Calculated properties

a Si dangling bond (backed by two Si and one O) with added O near the interface of HfO2/SiO2 on Si(001), 0.5 Å into the Si from interface 4, the lower (001) face of Si against SiO2 by HSE (remark: one site in one model; this method missed its lab check) → isotropic O-17 hyperfine coupling of the atom with the most spin (charge state 0) -8.6 MHz
GaF3(01-12) with one added GaF3 unit, ligand transfer F* + AlCl(CH3)2 → CH3* + AlFCl(CH3), which hands CH3 to the added Ga atom (originally bonded to 6 F), 2.01 nm² cell by r2SCAN+rVV10 → C-Ga distance at the transition state (a bond that the reaction forms) 2.87 Å, Al-F distance at the transition state (a bond that the reaction forms) 1.90 Å, Al-C distance at the transition state (a bond that the reaction breaks) 1.99 Å, F-Ga distance at the transition state (a bond that the reaction breaks) 1.80 Å, lower bound on the transition state's imaginary frequency 107 cm-1
rutile TiO2 with 1 Ti replaced by In and 1 O by F in a supercell of 16 formula units, lowest arrangement found, stress-free, space group Cm, the ideal rutile cell's axes a ≤ b by GGA-PBEsol (remark: not checked against measurements; functionals disagree on how polar it is; the cell is polar, so this may be a frozen ferroelectric's response; undoped rutile TiO2 comes out much too soft; includes local shifts around the defects) → ionic polarization from formal charges 10.2 μC/cm²
clean GaN(10-10), reaction SiH2Cl2(g) → SiH2Cl* + Cl* (dissociative adsorption; SiH2Cl goes to the Ga atom and Cl to the N atom) at two top atoms that face each other across a trough (bare Ga and bare N), 1.32 nm² cell by RPBE//r2SCAN+rVV10 (remark: not checked against measurements) → adsorption energy before reaction (negative if bound) 0.20 eV, reaction energy (from the separated reactants to the product) 2.05 eV
SiO2(101) (α-cristobalite, 4.9 single silanols/nm²), reaction O-H* + ZrCp(NMe2)3 → O-Zr(NMe2)3* + CpH (first ligand exchange), 1.63 nm² cell by r2SCAN+rVV10 (remark: not checked against measurements; other bonds change too) → reaction energy (from the separated reactants to the separated products) -2.02 eV, reaction energy (from the separated reactants to the adsorbed products, before desorption) -1.51 eV
non-crystalline In–Ga–Zn oxide with [In]:[Ga]:[Zn] = 5:1:3, O atom (neighbours Zn at 1.95 Å (which has 4 O), In at 2.10 Å (5 O), In at 2.20 Å (5 O), In at 2.37 Å (6 O); 1.8 Å from the defect) at an O vacancy (charge +2; the missing O was bonded to 2 In and 2 Zn; nearest metals Zn at 1.8 Å, Zn at 2.0 Å, In at 2.4 Å, In at 2.4 Å and Ga at 3.1 Å) by r2SCAN ΔSCF (remark: not checked against measurements; a learned potential made the glass; includes a lasting rearrangement of the glass; without the cell's charged background, about 0.2 eV higher per unit of positive charge) → core-level O 1s binding-energy shift (relative to its element's mean in the defect-free film) 0.17 eV
Al1 N1, Ti_{Al}, charge -1, 2 unpaired electrons by r²SCAN → distance from Ti to N (the 3 nearest N) 2.06 Å, stretching force constant between Ti and N (the 3 nearest N) 9.1 eV/Å², distance from Ti to N (the 4th nearest N) 2.22 Å, stretching force constant between Ti and N (the 4th nearest N) 4.4 eV/Å²
monoclinic HfO2, nearest-neighbor Mg_{Hf}–C_{O} pair, charge +1, spin 1/2, on the O site with 3 Hf at a mean 2.08 Å, about C1 symmetry, nucleus: O with 1 C at 1.43 Å, 2 Hf at 2.19 to 2.21 Å and 1 Mg at 2.46 Å, 1.43 Å from the atom with the most spin by HSE → net p spin on the atom (in its PAW sphere) 0.069 electrons
splitting of adsorbed SiH2Cl2 into adsorbed SiHCl2 and one hydrogen adatom on Si-terminated Mo3Si(110) with silicon predeposited at an areal density of 8.9 atoms/nm², 1.35 nm² cell by r2SCAN+rVV10//rev-vdW-DF2 (remark: the same calculation in rev-vdW-DF2 missed its lab check on clean surfaces' barriers; it binds differently on the clean surface) → energy of the transition state less that on the clean surface, both relative to the gas 1.34 eV
isolated Pt adatom at the B-type step (triangular microfacet) on Mg(0001) by r2SCAN+rVV10 (remark: the adatom is metastable, as it's lower once it enters or rearranges the surface) → energy at the step's foot relative to the terrace -1.135 eV
monoclinic Ga2O3, nearest-neighbor Ti_{Ga}–C_{O} pair, charge 0, spin 1/2, on the Ga site with 6 O at a mean 2.00 Å and the O site with 3 Ga at a mean 1.87 Å, about Cs symmetry by DD-PBE0 on HSE06 geometries (remark: this charge is never the stable one) → net spin on all the C atoms 0.70 electrons, net spin on all the Ga atoms 0.01 electrons, net spin on all the O atoms 0.17 electrons, net spin on all the Ti atoms 0.12 electrons
In-Ga-O in the amorphous phase (In:Ga at. ratio 2:1), O atom (neighbours Ga at 1.91 Å (which has 5 O), In at 2.06 Å (6 O), In at 2.14 Å (6 O)), defect-free, quenched sample 7, 1 eV broadening, energy scale calibrated to ZnO's measured peak by LAK with a full core hole on r2SCAN geometries (remark: not checked against measurements; a learned potential made the glass) → peak cross-section of the O K-edge absorption (1st of 3 peaks) 1.06 Mb, peak cross-section of the O K-edge absorption (2nd of 3 peaks) 0.65 Mb, peak cross-section of the O K-edge absorption (3rd of 3 peaks) 0.66 Mb
non-crystalline In–Ga–Zn oxide with [In]:[Ga]:[Zn] = 1:4:1, O atom (neighbours Ga at 1.82 Å (which has 5 O), Zn at 1.92 Å (4 O), Zn at 2.03 Å (5 O)), defect-free, quenched sample 5, 1 eV broadening, energy scale calibrated to ZnO's measured peak by r2SCAN with a full core hole (remark: not checked against measurements; a learned potential made the glass) → peak cross-section of the O K-edge absorption (1st of 2 peaks) 1.17 Mb, peak cross-section of the O K-edge absorption (2nd of 2 peaks) 0.76 Mb
α-Al2O3 in R-3c, Ge on Al's site next to Y on Al's site, charge 0, spin 1/2, about C3 symmetry, nucleus: O with 2 Al at 1.83 to 1.85 Å, 1 Ge at 2.12 Å and 1 Y at 2.27 Å, 2.12 Å from the atom with the most spin, mean of 3 alike by DD-PBE0 on HSE06 geometries (remark: this charge is never the stable one) → isotropic ¹⁷O hyperfine coupling a -71.5 MHz, axial ¹⁷O hyperfine coupling b (A∥ = a + 2b) -11.5 MHz, quadrupole coupling eQVzz/h of ¹⁷O 3.23 MHz, net spin on the atom (in its Voronoi cell) 0.069 electrons
Al2 Pt1 in Fm-3m, vacancy-assisted Na migration, on Al's site, paired with a vacancy of Al by PBEsol on r2SCAN geometries (remark: the same calculation in r2SCAN missed its lab check) → activation energy of diffusion at a fixed vacancy concentration 0.60 eV
the reaction CN* → C* + N* on Ir(211) precovered with 3.7 CHC per nm², 1.09 nm² cell by harmonic transition-state theory on r2SCAN+rVV10//rev-vdW-DF2 (remark: the same calculation in rev-vdW-DF2 missed its lab check on clean surfaces' barriers; the barrier may be far too high, as the path may not begin at the reactant's lowest pose; the layer rearranges into a higher form than its reference, and a lower one may exist; the search may have missed a lower arrangement of the layer) → log10 of the forward rate constant in s⁻¹ (200 °C) -10.4, log10 of the forward rate constant in s⁻¹ (300 °C) -6.4, log10 of the forward rate constant in s⁻¹ (400 °C) -3.7, log10 of the backward rate constant in s⁻¹ (300 °C, per site at unit coverages) -0.6
the gas-phase abstraction Ru(CH2CHCHCH2)(PhEt) + Br → Ru(cyclo[C(CH2CH2)CHCHCHCHCH])(CH2CHCHCH2) + HBr, PhEt: ethylbenzene by PW6B95-D3(BJ)//ωB97X-D3(BJ) (remark: the same calculation in ωB97M-V missed its lab check on transition metals' reaction enthalpies) → reaction enthalpy at 298 K 56.8 kJ/mol
ZrCp2Cl adsorbed on Al-terminated D023-ZrAl3(110) by optB88-vdW//rev-vdW-DF2 (remark: the same calculation in rev-vdW-DF2 missed its lab check; some starts fell apart, so it may be short-lived) → formation energy (against Zr(s), CH4(g), HCl(g) and H2(g)) 6.59 eV
gaseous FeBr, name: iron monobromide by G0W0@ωB97X-D3(BJ)//ωB97X-D3(BJ) (remark: not checked against measurements; a ground state's spin is unsure) → binding energy of occupied level 7 (counted from the highest, with levels of like energy grouped) 13.4 eV, binding energy of occupied level 8 (counted from the highest, with levels of like energy grouped) 14.5 eV, binding energy of occupied level 9 (counted from the highest, with levels of like energy grouped) 15.1 eV, binding energy of occupied level 10 (counted from the highest, with levels of like energy grouped) 23.2 eV
reactant complex (RC) of MoO2I2 + HN(CH3)2 → MoO2(N(CH3)2)I + HI, a gas-phase protolysis, singlet by PW6B95-D3(BJ)//ωB97X-D3(BJ) (remark: not checked against measurements) → enthalpy at 298 K relative to the separated reactants -78.6 kJ/mol
non-crystalline In–Ga–Zn oxide with [In]:[Ga]:[Zn] = 10:1:1, O atom (bonded to 3 In and 1 Zn; 2.99 Å from the defect) at an O vacancy with one H 2.7 Å away (charge -1; as H on metal; the missing O was bonded to 3 In; the metals nearest to the vacant site are Ga at 1.6 Å, In at 2.1 Å, In at 2.1 Å, In at 2.2 Å and In at 3.9 Å) by LAK on r2SCAN geometries (remark: such values missed their lab check; a learned potential made the glass; it may ionize in a larger cell; metals trap two of the electrons, and in HSE06 such forms are almost never as stable as charge +1) → quadrupole coupling C_Q of ¹⁷O -1.86 MHz
c-BN, nearest-neighbor O_{N}–O_{N} pair, charge 0, Cs symmetry, atom: the defect's O with the longer distance to its nearest B, with 3 B as neighbours by r²SCAN → single-atom (Einstein) wavenumber (stiffest axis, with all other atoms held) 716 cm-1, single-atom (Einstein) wavenumber (middle axis, with all other atoms held) 687 cm-1, single-atom (Einstein) wavenumber (softest axis, with all other atoms held) 609 cm-1
non-crystalline In–Ga–Zn oxide with [In]:[Ga]:[Zn] = 4:2:3, O atom (neighbours Zn at 2.01 Å (which has 5 O), In at 2.11 Å (5 O), In at 2.12 Å (5 O), Ga at 2.15 Å (5 O); 2.77 Å from the defect) at an O vacancy (charge +2; the missing O was bonded to 2 In and 1 Ga; nearest metals In at 2.3 Å, In at 2.3 Å, Ga at 2.4 Å, Zn at 2.6 Å and Zn at 3.4 Å) by r2SCAN with half a core hole (remark: such values missed their lab check; a learned potential made the glass) → shift of the onset of the O K-edge absorption (relative to the same atom without the defect) 0.04 eV, shift of the centroid of the O K-edge absorption (relative to the same atom without the defect) 0.10 eV
Ga-Zn-O in the amorphous phase (Ga:Zn at. ratio 2:1), O atom (bonded to 2 Ga and 1 Zn at 1.82 to 1.89 Å), defect-free, quenched sample 5 by r²SCAN (remark: such values missed their lab check; a learned potential made the glass) → quadrupole coupling C_Q of ¹⁷O 5.28 MHz, field-gradient asymmetry η 0.53